DFT results

Task: estimate the PET-MAD-S 1.6+D3(BJ) (machine-learned potential) result for ScGaAlN₃ (I4mm, No. 107).
Answer: formation energy -1.3 eV/atom

Task: estimate the PBE result for TlHF2 (P4/mmm).
Answer: formation energy -1.0 eV/atom

Q: What does optB88-vdW give for PbSiGe₂ (Ima2, No. 46) (ordered Ima2 structure) (remark: doubtful: it includes the strain energy of another functional's geometry)?
A: The formation energy is 0.3 eV/atom.

Q: What does r2SCAN+rVV10 give for MoReS4 (P-3m1) (remark: doubtful: it includes the strain energy of another functional's geometry)?
A: The formation energy is -0.7 eV/atom.

Q: What does PBEsol give for B₂NP (Ima2, No. 46) (remark: doubtful: it includes the strain energy of another functional's geometry)?
A: The formation energy is -0.4 eV/atom.

Q: What does r2SCAN give for Ca₃ZnO₄ (Imm2, No. 44)?
A: The formation energy is -2.7 eV/atom.

Task: estimate the PBE result for Al₃NAs₂ (P3m1, No. 156).
Answer: formation energy -0.4 eV/atom

Q: What does AM05 give for Rh3Pb2S2 (R-3m)?
A: The formation energy is -0.3 eV/atom.

Task: estimate the SevenNet-0 (machine-learned potential) result for CdZn₁₁ (Pmm2, No. 25).
Answer: formation energy 0.0 eV/atom

Task: estimate the rev-vdW-DF2 result for Sn2Si3Ge5 (R3m) (remark: doubtful: it includes the strain energy of another functional's geometry).
Answer: formation energy 0.1 eV/atom

Q: What does PET-OMAD-S (machine-learned potential) give for PbSnS₂ (P-1, No. 2) (remark: doubtful: it includes the strain energy of another functional's geometry)?
A: The formation energy is -0.5 eV/atom.

Task: estimate the PBEsol result for Pb₂C (Imma, No. 74).
Answer: formation energy 0.8 eV/atom

Task: estimate the SevenNet-0 (machine-learned potential) result for Ta₅TiC₆ (C2/m, No. 12).
Answer: formation energy -0.7 eV/atom

Q: What does PBE give for Pb₄CdSeTe₄ (R3m, No. 160)?
A: The formation energy is -0.4 eV/atom.

Task: estimate the PBE result for PbZrTa₂Se₈ (Cm, No. 8).
Answer: formation energy -0.7 eV/atom

Q: What does PBEsol give for Zr2HfCN2 (P3m1)?
A: The formation energy is -1.7 eV/atom.

Q: What does r2SCAN give for W₅Co₃Pt₂ (P4/mmm, No. 123) (remark: doubtful: it includes the strain energy of another functional's geometry)?
A: The formation energy is 0.0 eV/atom.

Q: What does MACE-MPA-0+D3(BJ) (machine-learned potential) give for LiBiZr₂O₆ (Pmm2, No. 25)?
A: The formation energy is -2.7 eV/atom.

Task: estimate the r2SCAN result for MnCoNi6 (P4/mmm) (remark: doubtful: it includes the strain energy of another functional's geometry).
Answer: formation energy -0.1 eV/atom

Q: What does PBEsol give for Pb2PdHgO4 (P4/mmm)?
A: The formation energy is -0.6 eV/atom.

Q: What does PBE give for LaMnZn₂ (P4/mmm, No. 123) (FM)?
A: The formation energy is 0.0 eV/atom.

Q: What does PBE give for In2AlP3 (P-3m1) (P3m1 order with 33% unlike pairs)?
A: The formation energy is -0.1 eV/atom.

Q: What does PBEsol give for Mg₄GeSiO₈ (I-4, No. 82)?
A: The formation energy is -2.6 eV/atom.

Task: estimate the r2SCAN result for PtAg₅ (P-3m1, No. 164) (remark: doubtful: it includes the strain energy of another functional's geometry).
Answer: formation energy 0.0 eV/atom

Q: What does PBEsol give for ordered Sc₀.₅Ga₀.₅N (R-3m, No. 166) (remark: doubtful: it includes the strain energy of another functional's geometry)?
A: The formation energy is -1.1 eV/atom.

Task: estimate the MACE-MPA-0 (machine-learned potential) result for ordered Al₀.₅Sc₀.₅N (P3m1, No. 156).
Answer: formation energy -1.5 eV/atom

Q: What does PW91 give for CdCu₄S₅ (R3m, No. 160)?
A: The formation energy is -0.3 eV/atom.

Task: estimate the PBE result for La₃Co₂Ni₁₁Si₂ (Cmmm, No. 65).
Answer: formation energy -0.4 eV/atom

Q: What does RPBE give for NbW₃S₃Se₅ (Cm, No. 8) (remark: doubtful: it includes the strain energy of another functional's geometry)?
A: The formation energy is -0.6 eV/atom.

Task: estimate the PBE result for Ru₃IrO₈ (Cmmm, No. 65).
Answer: formation energy -1.0 eV/atom

Q: What does MACE-MPA-0 (machine-learned potential) give for Au₃Ag₂Cu₂Sn₂ (P3m1, No. 156)?
A: The formation energy is 0.0 eV/atom.

Q: What does PBE+D3(BJ) give for W₃TaS₂Se₆ (P3m1, No. 156)?
A: The formation energy is -0.7 eV/atom.